DFT results

rhombohedral LiAgCl2 [R3m, no. 160]
functional: DFT-PBEsol
average volume per atom: 23 Å³/atom

rhombohedral InGaO3(0001) surface [R-3, no. 148], t_film = 19.1 Å
functional: PBE0@PBE
EA: 4.1 eV

rock-salt tantalum carbide(110) surface [Fm-3m, no. 225], t_film = 6.3 Å
functional: DFT-PBEsol
electron work function: 4.3 eV
experimental value: TaC (Fm-3m): work function 3.93 eV (298 K)

hexagonal TiCrP [P-62m, no. 189]
functional: r²SCAN+rVV10
density of states within about 0.4 eV of the Fermi energy: 0.573 states/eV per atom

HfZr2N3 [P21/m]
functional: DFT-PBE
lattice parameter a: 5.613 Å
lattice parameter b: 3.233 Å
cell parameter along the c axis: 7.930 Å
density: 9.300 g/cc
average nearest-neighbour interatomic distance: 2.265 Å
lattice angle β of the conventional cell: 90.04 °

zinc-blende Si0.5Ge0.5(110) surface [F-43m, no. 216], H-capped slab of thickness 5.9 Å
functional: DFT-r2SCAN
E_vac − E_VBM: 4.9 eV

palladium (Pd), (001) film, ~10 Å thick, outermost Pd replaced by Pt
functional: DFT-PBE
density of states within about 0.2 eV of the Fermi energy: 2.159 states/eV per atom

ZrMo3Te8 [Pm], In substituting for Mo (site 2 of 3), 1 in 6
functional: rVV10
lattice parameter a: 6.803 Å
lattice parameter b: 3.711 Å
cell parameter along the c axis: 13.48 Å
average distance from the impurity site to the 8 nearest atoms: 3.097 Å
ΔV_atom/V_atom: 4.077 %

BaCeO2F2 [R3m]
functional: DFT-r2SCAN
calculated direct band gap: 2.120 eV

V2Cl2FBr3, sheet
functional: r²SCAN+rVV10
remark: doubtful: the cell and its end members may not have kept one structure
alloy formation energy referenced to the corresponding V2Cl3Br3 and V2F3Br3 sheets: -41.71 meV/atom

tetragonal Ba2ZrSnO6 [P4/mmm, no. 123], Ga-on-Sn substitution (Ga_Sn), 1/4 substitution
functional: DFT-PBEsol
lattice parameter a: 4.167 Å
cell parameter along the c axis: 8.238 Å
average distance from the impurity site to the 6 nearest atoms: 2.041 Å
ΔV_atom/V_atom: -0.860 %

hexagonal ScHf3(0001) surface [P6_3/mmc, no. 194], t_film = 10.1 Å
functional: rVV10
calculated band gap: 0.0 eV